First-principles data

Compound	Symmetry	Case	Theory	Remark	IP [eV]
Sb₅ScY₄(100) slab	I4/m	4.8 Å film	DFT-r2SCAN	-	4.39
ZrS2	-	Se substituting for S in a sheet, 3.12% Se	MS0	-	6.78
β-bismuth fluoride(100) slab	-	9.8 Å film	DFT-PBEsol	-	7.47
HfSe₄Ti	C2/m	2D slab, 2 layers	HSE12	doubtful: this k-mesh is coarse for a metal	5.95
Ag₂CdP₂S₆	-	2D slab	r2SCAN+D4	-	6.33
Rb₂Se₅(010) slab	C2/m	17.0 Å film	HSE12	-	4.81
ZnPo (zinc polonide)	F4̄3m	(110) facet, 15.5 Å film	DFT-r2SCAN	-	4.88
In₄N₅Sc	-	(100)-oriented slab, about 7 Å thick ({310} on the underlying cubic axes), with Y for the outermost In	DFT-HSE06	-	3.76
AsAu₂RbS₄(010) slab	I222	11.8 Å film	GAM	-	5.79
AgInSe2	Pna21	(010) surface, 4.3 Å film	PBEsol+D3	-	5.50
Ba₂Br₂CN₂(010) slab	C2/m	11.5 Å film	DFT-HSE06	-	5.28
AcHO₂(100) slab	P2₁/m	4.3 Å film	DFT (LDA)	-	4.85
beta-PbO2	P42/mnm	(100) surface, 7.5 Å film	DFT-PBEsol	-	7.62
Cd₂STe(100) slab	Pmn2₁	13.1 Å film	DFT-r2SCAN	-	5.85
Sc₂Se₃ (scandium(III) selenide)	P2₁/m	(100) facet, 13.0 Å film	DFT-PBEsol	-	6.47
Cd₅S₂Te₃(100) slab	Imm2	4.4 Å film	DFT-HSE06	-	6.16
Hf2Se3	P21/m	(010) surface, 11.0 Å film	DFT-r2SCAN	-	4.34
Li2ThBr6	P-31m	sheet, 1 layer	HSE06+D3(BJ)	-	8.33
Al5As3Sb2	Cm	(010) surface, 8.3 Å film	DFT-PBEsol	-	5.14
CsPb2F5	I4/mmm	(100) surface, 11.8 Å film	DFT (LDA)	doubtful: the cell's symmetry or starting geometry may have kept it from a lower structure	5.13
O₄PtSn(110) slab	I4₁md	6.9 Å film	DFT-HSE06	-	7.83
AsGeNSr₂(010) slab	P2₁/m	5.9 Å film	DFT (LDA)	-	2.98
BaCuSbSe₃(010) slab	P2₁/m	4.1 Å film	DFT-PBEsol	-	4.39
CdHgZnS3	P21	(100) surface, 18.1 Å film	BEEF-vdW	-	6.09
Na2ThF6	P321	(10-10) surface, 5.2 Å film	DFT-PBEsol	-	7.57
Cd₂MgTe₃(010) slab	Cc	6.9 Å film	DFT-PBEsol	-	5.35
AlBInP₃(112̄0) slab	P3m1	9.3 Å film	DFT-HSE06	-	5.47
AgO₂Rb(100) slab	Cmcm	4.6 Å film	DFT-r2SCAN	-	3.67
monoclinic nickel(II) tungstate(110) slab	-	7.1 Å film	LDA+U	not the ground state	7.75
Mg₂O₃Sr(010) slab	Immm	4.1 Å film	MVS	-	5.22
Mg₃S₂Se(100) slab	Immm	9.3 Å film	HSE12s	-	5.53
Al₂In₃N₃P₂(010) slab	Cm	5.4 Å film	DFT-PBEsol	-	5.00